First-principles data

L21 AlNi₂Sc by PBEsol => αK_T (PBEsol, 300 K) 5.34 MPa/K